Within SCAN, rhombohedral MgAl2S2Se2 [R-3m, no. 166] (biaxial ε_∥ = -1.6%, (0001) plane) is found to have an electron effective mass of 0.42 m_e. Within DFT-LDA, trigonal W2SSeTe2 [P3m1, no. 156] (biaxial ε_∥ = +1.5%, (0001) plane) (remark: doubtful: the gap is so narrow that the bands may be inverted) is found to have an electron effective mass of 0.57 m_e. Within TPSS, monoclinic Mg2GeSiO6 [Cc, no. 9] (+3.6% [010] uniaxial strain, lateral dimensions fixed) is found to have an electron effective mass of 0.44 m_e. monoclinic Ga2Al2P3As [Pm, no. 6] (biaxial ε_∥ = +2.4%, (100) plane) was studied in DFT-LDA, where its electron effective mass equals 0.10 m_e.